{"formula": "trigonal Ba3Sc2ZrO9", "sg": "P-3m1, #164", "case": "(11-20) in-plane biaxial strain of +4.5%, no out-of-plane cell relaxation", "xc": "DFT-r2SCAN", "remark": "without LO-TO splitting", "maximum zone-center phonon frequency (no LO-TO splitting) [cm⁻¹]": 621}
{"formula": "tetragonal Sc2PdRh", "sg": "P4/mmm, #123", "xc": "DFT-PBEsol", "remark": "without LO-TO splitting", "maximum zone-center phonon frequency (no LO-TO splitting) [cm⁻¹]": 282}
{"formula": "cubic NbIrCuAl", "sg": "F-43m, #216", "xc": "DFT (LDA)", "remark": "without LO-TO splitting", "maximum zone-center phonon frequency (no LO-TO splitting) [cm⁻¹]": 285}
{"formula": "monoclinic BiRhCl6", "sg": "C2, #5", "xc": "r2SCAN+D3(BJ)", "remark": "without LO-TO splitting", "maximum zone-center phonon frequency (no LO-TO splitting) [cm⁻¹]": 311}
{"formula": "BaB2GeO6", "sg": "R-3", "case": "-0.75% uniaxial strain along [0001]", "xc": "r2SCAN+D3(BJ)", "remark": "without LO-TO splitting", "maximum zone-center phonon frequency (no LO-TO splitting) [cm⁻¹]": 1247}
{"formula": "trigonal SnSb4Te7", "sg": "P-3m1, #164", "xc": "rVV10", "remark": "without LO-TO splitting", "maximum zone-center phonon frequency (no LO-TO splitting) [cm⁻¹]": 155}
{"formula": "tetragonal BaAgGaSn2", "sg": "I-4m2, #119", "xc": "PET-MAD-S 1.6 (machine-learned potential)", "remark": "without LO-TO splitting", "maximum zone-center phonon frequency (no LO-TO splitting) [cm⁻¹]": 160}
{"formula": "tetragonal LiCu2BiS4", "sg": "I-42m, #121", "case": "(001) in-plane biaxial strain of +1.5%, no out-of-plane cell relaxation", "xc": "DFT-PBEsol", "remark": "without LO-TO splitting", "maximum zone-center phonon frequency (no LO-TO splitting) [cm⁻¹]": 380}